Computed values

Formula & Case & Theory & Remark & Binding energy relative to 2 separated H interstitials 5.0 Å deep in amorphous InGaZnO4 (positive for binding), with the Fermi level at the a-InGaZnO4 VBM [eV] & Binding energy (positive if bound) relative to 2 separate atoms of interstitial H 5.0 Å into the amorphous InGaZnO4, Fermi level at the CBM of amorphous InGaZnO4 [eV] \\
\hline
an O vacancy with added 2 H near the interface of amorphous SiO2 on amorphous InGaZnO4 (model 2) & 1.2 Å into the amorphous InGaZnO4 from interface 1 & HSE06 & one site in one model; the defect moves or rebonds away from this site; a nearby site is lower; a lower structure may be missing; the passivant doesn't stay bonded at the defect; an unsure charge correction; not checked against measurements & 0.42 & 0.42 \\